Simulation summary

hexagonal gallium(III) nitride, vacancy–Ge complex (v$_\text{Ga}$–Ge$_\text{Ga}$), charge -1, spin 1/2, about Cs symmetry, nucleus: N with 4 Ga at 1.94 to 1.98 Å, 2.97 Å from the atom with the most spin, mean of 2 alike / HSE06 / isotropic ¹⁴N hyperfine coupling a 4.78 MHz / axial ¹⁴N hyperfine coupling b (A∥ = a + 2b) 2.07 MHz / quadrupole coupling eQVzz/h of ¹⁴N -0.07 MHz / net spin on the atom (in its Voronoi cell) 0.035 electrons / net s spin on the atom (in its PAW sphere) 0.002 electrons / net p spin on the atom (in its PAW sphere) 0.026 electrons
beta-silicon nitride in P6$_3$/m, #176, N self-interstitial (N$_\text{i}$), charge 0, spin 1/2, about Cs symmetry, nucleus: N with 1 N at 1.31 Å and 2 Si at 1.70 to 1.75 Å, part of the defect, 1.31 Å from the atom with the most spin / r²SCAN on HSE06 geometries (remark: in a test radical the isotropic part was over 25% off the all-electron value) / isotropic ¹⁴N hyperfine coupling a 21.7 MHz / axial ¹⁴N hyperfine coupling b (A∥ = a + 2b) 21.0 MHz
sinoite (disilicon dinitride oxide), silicon–oxygen divacancy (v$_\text{Si}$–v$_\text{O}$), charge -3, spin 1/2, about C1 symmetry, nucleus: N with 3 Si at 1.72 to 1.75 Å, 1.75 Å from the atom with the most spin / DD-PBE0 on HSE06 geometries / isotropic ¹⁴N hyperfine coupling a 32.3 MHz / axial ¹⁴N hyperfine coupling b (A∥ = a + 2b) 3.06 MHz / quadrupole coupling eQVzz/h of ¹⁴N -2.32 MHz / net spin on the atom (in its Voronoi cell) 0.064 electrons
wurtzite aluminum nitride in P6$_3$mc, #186, vacancy–O complex (v$_\text{Al}$–O$_\text{N}$), charge +1, spin 3/2, about Cs symmetry, nucleus: N with 3 Al at 1.88 to 1.90 Å, with the most spin, mean of 3 alike / PBEsol on HSE06 geometries (remark: a state with opposed spins is lower; the ground state is unsure) / isotropic ¹⁴N hyperfine coupling a 6.44 MHz / axial ¹⁴N hyperfine coupling b (A∥ = a + 2b) 11.0 MHz / quadrupole coupling eQVzz/h of ¹⁴N 4.96 MHz / net spin on the atom (in its Voronoi cell) 0.752 electrons